Computed values

Q: What does r2SCAN+rVV10 give for Sc4Bi2SbTe (P2/m)?
A: The plasma frequency is 3.40 eV, the rms Fermi velocity is 6.09 ×10⁵ m/s, the resistivity times mean free path is 26.1 ×10⁻¹⁶ Ω m², the lowest plasma frequency is 3.37 eV, the highest plasma frequency is 3.43 eV and the resistivity times mean free path along best axis is 25.8 ×10⁻¹⁶ Ω m².

Task: estimate the DFT-r2SCAN result for monoclinic Sc2NiGa3 intermetallic (Cm).
Answer: plasma frequency 3.34 eV, rms Fermi velocity 3.90 ×10⁵ m/s, resistivity times mean free path 18.5 ×10⁻¹⁶ Ω m², lowest plasma frequency 3.02 eV, highest plasma frequency 3.57 eV and resistivity times mean free path along best axis 16.0 ×10⁻¹⁶ Ω m²

Task: estimate the DFT-r2SCAN result for tetragonal Y2Sc2CBi2 (I4/mmm).
Answer: plasma frequency 2.66 eV, rms Fermi velocity 3.51 ×10⁵ m/s, resistivity times mean free path 26.7 ×10⁻¹⁶ Ω m², lowest plasma frequency 2.51 eV, highest plasma frequency 2.74 eV and resistivity times mean free path along best axis 26.5 ×10⁻¹⁶ Ω m²

Q: What does DFT-r2SCAN give for V2CSb (R-3m)?
A: The plasma frequency is 3.99 eV, the rms Fermi velocity is 4.84 ×10⁵ m/s, the resistivity times mean free path is 15.4 ×10⁻¹⁶ Ω m², the lowest plasma frequency is 1.67 eV, the highest plasma frequency is 4.74 eV and the resistivity times mean free path along best axis is 11.0 ×10⁻¹⁶ Ω m².

Task: estimate the DFT-r2SCAN result for cubic Co3InN (cobalt indium nitride) (Pm-3m).
Answer: plasma frequency 2.83 eV, rms Fermi velocity 3.34 ×10⁵ m/s, resistivity times mean free path 22.4 ×10⁻¹⁶ Ω m² and spin polarisation of current 23 %

Q: What does DFT-r2SCAN give for tetragonal YScGa6 intermetallic (P4/mmm)?
A: The plasma frequency is 6.69 eV, the rms Fermi velocity is 8.57 ×10⁵ m/s, the resistivity times mean free path is 10.3 ×10⁻¹⁶ Ω m², the lowest plasma frequency is 6.66 eV, the highest plasma frequency is 6.77 eV and the resistivity times mean free path along best axis is 10.1 ×10⁻¹⁶ Ω m².

Task: estimate the DFT-r2SCAN result for monoclinic Nb5Ru6Ga intermetallic (C2/m).
Answer: plasma frequency 3.57 eV, rms Fermi velocity 3.30 ×10⁵ m/s, resistivity times mean free path 14.1 ×10⁻¹⁶ Ω m², lowest plasma frequency 2.58 eV, highest plasma frequency 3.99 eV and resistivity times mean free path along best axis 10.9 ×10⁻¹⁶ Ω m²

Q: What does r2SCAN+rVV10 give for Ag5TeSe2 (I4/mmm)?
A: The plasma frequency is 2.91 eV, the rms Fermi velocity is 3.62 ×10⁵ m/s, the resistivity times mean free path is 21.8 ×10⁻¹⁶ Ω m², the lowest plasma frequency is 2.73 eV, the highest plasma frequency is 3.25 eV and the resistivity times mean free path along best axis is 17.8 ×10⁻¹⁶ Ω m².